* gaseous AsH2(OtBu), name: (tert-butoxy)arsine: binary-encounter-Bethe (BEB) theory on Hartree-Fock orbitals with an ωB97M-V threshold (remark: not checked against measurements) total electron-impact ionization cross section at 10 eV 0.0586 Å², total electron-impact ionization cross section at 12 eV 0.478 Å², total electron-impact ionization cross section at 15 eV 1.79 Å², total electron-impact ionization cross section at 20 eV 5.28 Å², total electron-impact ionization cross section at 30 eV 10.6 Å², total electron-impact ionization cross section at 50 eV 15.1 Å²
* gaseous InOCl, name: chlorooxoindium: binary-encounter-Bethe (BEB) theory on Hartree-Fock orbitals with an ωB97M-V threshold (remark: not checked against measurements) total electron-impact ionization cross section at 10 eV 0.0904 Å², total electron-impact ionization cross section at 12 eV 0.529 Å², total electron-impact ionization cross section at 15 eV 1.52 Å², total electron-impact ionization cross section at 20 eV 3.49 Å², total electron-impact ionization cross section at 30 eV 5.91 Å², total electron-impact ionization cross section at 50 eV 8.21 Å²
* gaseous B(allyl)Cl2, name: (allyl)dichloroborane: binary-encounter-Bethe (BEB) theory on Hartree-Fock orbitals with an ωB97M-V threshold (remark: not checked against measurements) total electron-impact ionization cross section at 10 eV 0.0342 Å², total electron-impact ionization cross section at 12 eV 0.342 Å², total electron-impact ionization cross section at 15 eV 1.57 Å², total electron-impact ionization cross section at 20 eV 4.81 Å², total electron-impact ionization cross section at 30 eV 9.67 Å², total electron-impact ionization cross section at 50 eV 13.8 Å²
* gaseous AsHMe2, name: dimethylarsine: binary-encounter-Bethe (BEB) theory on Hartree-Fock orbitals with an ωB97M-V threshold (remark: not checked against measurements) total electron-impact ionization cross section at 10 eV 0.228 Å², total electron-impact ionization cross section at 12 eV 0.710 Å², total electron-impact ionization cross section at 15 eV 1.86 Å², total electron-impact ionization cross section at 20 eV 4.29 Å², total electron-impact ionization cross section at 30 eV 7.61 Å², total electron-impact ionization cross section at 50 eV 10.0 Å²
* gaseous Mg(SiH3)2, name: bis(silyl)magnesium: binary-encounter-Bethe (BEB) theory on Hartree-Fock orbitals with an ωB97M-V threshold (remark: not checked against measurements) total electron-impact ionization cross section at 10 eV 0.512 Å², total electron-impact ionization cross section at 12 eV 1.48 Å², total electron-impact ionization cross section at 15 eV 3.83 Å², total electron-impact ionization cross section at 20 eV 7.19 Å², total electron-impact ionization cross section at 30 eV 11.1 Å², total electron-impact ionization cross section at 50 eV 12.9 Å²
* gaseous mmp, name: 1-methoxy-2-methyl-2-propoxyl radical: binary-encounter-Bethe (BEB) theory on Hartree-Fock orbitals with an ωB97M-V threshold (remark: not checked against measurements) total electron-impact ionization cross section at 10 eV 0.0904 Å², total electron-impact ionization cross section at 12 eV 0.327 Å², total electron-impact ionization cross section at 15 eV 1.11 Å², total electron-impact ionization cross section at 20 eV 3.97 Å², total electron-impact ionization cross section at 30 eV 8.98 Å², total electron-impact ionization cross section at 50 eV 13.7 Å²
* gaseous SnMeI3, name: triiodo(methyl)tin: binary-encounter-Bethe (BEB) theory on Hartree-Fock orbitals with an ωB97M-V threshold (remark: not checked against measurements) total electron-impact ionization cross section at 10 eV 0.120 Å², total electron-impact ionization cross section at 12 eV 1.98 Å², total electron-impact ionization cross section at 15 eV 6.04 Å², total electron-impact ionization cross section at 20 eV 11.6 Å², total electron-impact ionization cross section at 30 eV 17.9 Å², total electron-impact ionization cross section at 50 eV 21.6 Å²
* gaseous GaMe3(OMe2), name: (dimethyl ether)trimethylgallium: binary-encounter-Bethe (BEB) theory on Hartree-Fock orbitals with an ωB97M-V threshold (remark: not checked against measurements) total electron-impact ionization cross section at 10 eV 0.365 Å², total electron-impact ionization cross section at 12 eV 1.04 Å², total electron-impact ionization cross section at 15 eV 2.53 Å², total electron-impact ionization cross section at 20 eV 6.71 Å², total electron-impact ionization cross section at 30 eV 12.9 Å², total electron-impact ionization cross section at 50 eV 18.2 Å²
* gaseous HfF2(NMe2)2, name: bis(dimethylamido)difluorohafnium: binary-encounter-Bethe (BEB) theory on Hartree-Fock orbitals with an ωB97M-V threshold (remark: not checked against measurements; Hartree-Fock's electronic state may differ from DFT's) total electron-impact ionization cross section at 10 eV 0.292 Å², total electron-impact ionization cross section at 12 eV 0.879 Å², total electron-impact ionization cross section at 15 eV 2.02 Å², total electron-impact ionization cross section at 20 eV 5.64 Å², total electron-impact ionization cross section at 30 eV 12.0 Å², total electron-impact ionization cross section at 50 eV 17.9 Å²
* gaseous CuCl(vtms), name: chloro(vinyltrimethylsilane)copper: binary-encounter-Bethe (BEB) theory on Hartree-Fock orbitals with an ωB97M-V threshold (remark: not checked against measurements; its ionization threshold is unsure; Hartree-Fock's electronic state may differ from DFT's) total electron-impact ionization cross section at 10 eV 0.221 Å², total electron-impact ionization cross section at 12 eV 0.915 Å², total electron-impact ionization cross section at 15 eV 2.67 Å², total electron-impact ionization cross section at 20 eV 6.99 Å², total electron-impact ionization cross section at 30 eV 13.6 Å², total electron-impact ionization cross section at 50 eV 19.6 Å²
* gaseous MgCl(OEt), name: chloro(ethoxo)magnesium: binary-encounter-Bethe (BEB) theory on Hartree-Fock orbitals with an ωB97M-V threshold (remark: not checked against measurements) total electron-impact ionization cross section at 10 eV 0.0463 Å², total electron-impact ionization cross section at 12 eV 0.477 Å², total electron-impact ionization cross section at 15 eV 1.97 Å², total electron-impact ionization cross section at 20 eV 4.95 Å², total electron-impact ionization cross section at 30 eV 9.02 Å², total electron-impact ionization cross section at 50 eV 12.3 Å²
* gaseous SnHI3, name: hydridotriiodotin: binary-encounter-Bethe (BEB) theory on Hartree-Fock orbitals with an ωB97M-V threshold (remark: not checked against measurements) total electron-impact ionization cross section at 10 eV 0.0774 Å², total electron-impact ionization cross section at 12 eV 1.75 Å², total electron-impact ionization cross section at 15 eV 5.59 Å², total electron-impact ionization cross section at 20 eV 10.7 Å², total electron-impact ionization cross section at 30 eV 16.3 Å², total electron-impact ionization cross section at 50 eV 19.2 Å²
* gaseous POI, name: iodooxophosphorus: binary-encounter-Bethe (BEB) theory on Hartree-Fock orbitals with an ωB97M-V threshold (remark: not checked against measurements) total electron-impact ionization cross section at 10 eV 0.000717 Å², total electron-impact ionization cross section at 12 eV 0.718 Å², total electron-impact ionization cross section at 15 eV 2.07 Å², total electron-impact ionization cross section at 20 eV 4.22 Å², total electron-impact ionization cross section at 30 eV 6.99 Å², total electron-impact ionization cross section at 50 eV 8.91 Å²
* gaseous SiF(NHMe), name: fluoro(methylamido)silicon: binary-encounter-Bethe (BEB) theory on Hartree-Fock orbitals with an ωB97M-V threshold (remark: not checked against measurements) total electron-impact ionization cross section at 10 eV 0.0844 Å², total electron-impact ionization cross section at 12 eV 0.556 Å², total electron-impact ionization cross section at 15 eV 1.37 Å², total electron-impact ionization cross section at 20 eV 2.99 Å², total electron-impact ionization cross section at 30 eV 5.73 Å², total electron-impact ionization cross section at 50 eV 8.09 Å²
* gaseous RuClBr3, name: tribromochlororuthenium: binary-encounter-Bethe (BEB) theory on Hartree-Fock orbitals with an ωB97M-V threshold (remark: not checked against measurements; Hartree-Fock's electronic state may differ from DFT's) total electron-impact ionization cross section at 10 eV 0.174 Å², total electron-impact ionization cross section at 12 eV 0.831 Å², total electron-impact ionization cross section at 15 eV 3.16 Å², total electron-impact ionization cross section at 20 eV 7.82 Å², total electron-impact ionization cross section at 30 eV 13.6 Å², total electron-impact ionization cross section at 50 eV 18.0 Å²
* gaseous CuH(acac), name: (acetylacetonato)hydridocopper: binary-encounter-Bethe (BEB) theory on Hartree-Fock orbitals with an ωB97M-V threshold (remark: not checked against measurements; Hartree-Fock's electronic state may differ from DFT's) total electron-impact ionization cross section at 10 eV 0.195 Å², total electron-impact ionization cross section at 12 eV 0.695 Å², total electron-impact ionization cross section at 15 eV 1.79 Å², total electron-impact ionization cross section at 20 eV 4.68 Å², total electron-impact ionization cross section at 30 eV 9.59 Å², total electron-impact ionization cross section at 50 eV 14.3 Å²